{"formula": "amorphous Si3N4 with 4.3 NH2 and 4.3 NH per nm²", "case": "etch step (*N)2(*NH)Si(OH) + H2O(g) → (*N)2Si(OH)2···*NH2 (H2O adding across the Si-N back bond (to *NH)), at the Si that starts bonded to O at 1.64, N at 1.71, N at 1.79 and N at 1.86 Å, 1.16 nm² cell", "xc": "r2SCAN+rVV10", "remark": "one patch of a glass that a learned potential made; one site of one small amorphous model; the surface is metastable, as it has a lower form", "ΔZPE for reactant adsorption [eV]": 0.11}
{"formula": "α-cristobalite SiO2(101) with 4.9 F per nm²", "case": "ligand transfer F* + Al(CH3)2(OCH3) → OCH3* + AlF(CH3)2, which hands OCH3 to a top Si atom (originally bonded to 3 O and 1 F), 1.63 nm² cell", "xc": "r2SCAN+rVV10", "ΔZPE of adsorption before reaction [eV]": 0.1, "zero-point vibrational energy correction to the overall reaction energy, separated reactants to separated products [eV]": 0.01}
{"formula": "otherwise H-covered Si(001)-2×1", "case": "reaction H2S(g) → SH* + H* (dissociative adsorption) at neighbouring atoms of two dimers in one row (bare Si and bare Si), 2.36 nm² cell", "xc": "r2SCAN+rVV10", "zero-point correction to E_ads before reaction [eV]": 0.02, "ΔE_ZPE of the product state, referenced to the separated reactants [eV]": 0.07}